Calculations on WTiS4 (space group P-6m2) with r2SCAN+D3(BJ) yield a lowest ω_opt(Γ) (< 0 if imaginary) of 30.20 1/cm. With SevenNet-0 (machine-learned potential), we obtain for Fe3 N2 (space group R-3c) (remark: without LO-TO splitting) a top zone-centre optical mode of 364 1/cm. Calculations on C1 Pb1 Y3 (space group Pm-3m) (-1.6% biaxial strain in the (110) plane) with PBEsol yield a mean density of states in a window of roughly ±0.2 eV centred on EF of 0.430 states/eV per atom, an elastic strain energy of 7.226 meV atom⁻¹ and an average in-plane stress (tensile positive) of -3.188 GPa. Calculations on Ag1 Au1 Ti2 (space group I4/mmm) with r2SCAN yield a density ρ of 9.955 g/cm3, a mean nearest-neighbour distance of 2.854 angstrom, an a-axis lattice constant of 4.037 angstrom, a c of 8.201 angstrom and a shortest Au nearest-neighbor distance of 2.854 angstrom. With r2SCAN, we obtain for BeZn3Se4 (space group P-43m) (-1.5% uniaxial strain along [001]) a computed electronic band gap of 2.45 eV. Calculations on Ag2 Al4 Co1 Pt1 (space group P4mm) with LDA yield a mean density of states in a window of roughly ±0.2 eV centred on EF of 0.420 states/eV per atom, a degree of spin polarisation around EF of -8.85 %, a max. atomic spin moment ms of 0.273 Bohr magnetons, an E_MAE (easy axis > 0) of -0.001 meV atom⁻¹, a magnetocrystalline anisotropy energy per unit volume (positive values favor an easy axis) of -0.009 MJ/m³ and an orbital part of the moment on the most strongly magnetic element of 0.013 Bohr magnetons. With PET-OMat-S (machine-learned potential), we obtain for Fe4MnCoPt4Ni2 (space group P4mm) a volume of 13.2 Å³ per atom. Calculations on VCoSi (space group Pnma) (+3% biaxial strain in the (010) plane, other dimensions held) with MACE-MPA-0 (machine-learned potential) yield an elastic strain energy of 26.91 meV atom⁻¹ and an average in-plane stress (tensile positive) of 11.05 GPa.